Computed values

[r2SCAN on HSE06 geometries] HfZrO4 (Pc), Au on Hf's site, polar orthorhombic phase, Hf and Zr in alternate (001) planes, charge 0, spin 1/2, about C1 symmetry, nucleus: Hf with 7 O at 2.05 to 2.25 Å, 4.56 Å from the atom with the most spin (remark: hardly checked against measurements for such a metal; the isotropic part lacks core polarization): A_iso(¹⁷⁷Hf) = -2.28 MHz, ¹⁷⁷Hf anisotropic hyperfine parameter b (A∥ = a + 2b) = 0.40 MHz
[HSE06 (relaxed in HSE06)] hydrogen interstitial (H_i) in a-In-Sn-Zn-O with In:Sn:Zn = 4:1:1, Δμ = 0 relative to ½H₂, EF = CBM, sample 2 with 150 atoms (remark: a learned potential made the glass; the activation energy is too high, to judge by measurements on In-Ga-Zn oxides): formation plus migration energy for long-range diffusion, from the lowest-energy site, charge state +1 = -0.37 eV